Calculated properties

According to DFT-r2SCAN, tellurium dissolved at low concentration in A15 V3Ge [No. 223] (remark: it replaces Ge; with a chemical potential of -1.46 eV for the replaced atom) has a heat of solution ΔH_sol from the pure element of -0.90 eV.

At the DFT-r2SCAN level, manganese dissolved at low concentration in B2 AlSc (remark: it replaces Al; with a chemical potential of -0.76 eV for the replaced atom) shows a heat of solution ΔH_sol from the pure element of -0.07 eV.

According to DFT-r2SCAN, copper dissolved at low concentration in hexagonal molybdenum phosphide (remark: it replaces P; with a chemical potential of -1.42 eV for the replaced atom) has a heat of solution ΔH_sol from the pure element of 1.31 eV.

According to DFT-r2SCAN, a dilute Si solute in Rh2Al5 [P63/mmc] (remark: it replaces Al; with a chemical potential of -0.3 eV for the replaced atom) has a heat of solution ΔH_sol from the pure element of 0.45 eV.